Simulation summary

DFT-HSE06 predicts that HfZr₃W₄Ag₄ in I4mm, No. 107 has a DOS within ~0.4 eV of EF of 0.399 states/eV per atom. DFT-PBEsol predicts that a (001)-oriented Hf₃Se₄ surface in C2/m, No. 12 (11.8 Å thick film) has a DOS within ~0.2 eV of EF of 0.358 states/eV per atom. DFT-r2SCAN predicts that a (110)-oriented FeCoPdNi surface in P4mm, No. 99 (3.6 Å thick film) has a work function of 4.69 eV. DFT-HSE06 gives a (100)-oriented BeCd₃S₄ surface in I4̄2m, No. 121 (14.0 Å thick film) a computed smallest valence-to-conduction band gap at the same k-point of 1.663 eV. DFT-PBEsol gives a neutral native O interstitial in LaTiO₃ in R3̄c, No. 167 (relative to the pure elements, supercell of 30 atoms) an E_form of -2.54 eV. vdW-DF3-opt2 gives Sr₄Ni₂Pt₆Si₃Ge₅ in Fmm2, No. 42 (remark: doubtful: it includes the strain energy of another functional's geometry) a mixing energy relative to Sr₂NiPt₃Si₄ and Sr₂NiPt₃Ge₄ in the P4̄m2 structure of 1.446 meV atom⁻¹. DFT-r2SCAN gives a (101)-oriented Mg₅Zr₄ surface in I4/mmm, No. 139 (7.6 Å thick film) a work function of 3.65 eV. TASK gives Rb₅Cl₄I in I4/mmm, No. 139 a hole effective mass mh* harmonically averaged over directions of 1.325 m₀. rVV10 gives Ge₄Te₃Se in R3̄m, No. 166 a volume of 29.0 Å³/atom. rVV10 predicts that a nanosheet of 4H-AgI (1 ML) has a conduction band minimum below the vacuum level of 4.01 eV. PET-OMat-S (machine-learned potential) predicts that Hf₂TiNi₂ in Immm, No. 71 has a volume of 16.6 Å³/atom. PET-MAD-S 1.6 (machine-learned potential) predicts that substitutional In on the Sn site in Cu₃Sn₂Bi in P6₃/mmc, No. 194 (substitution level 1/12) has a substitution energy of -0.07 eV.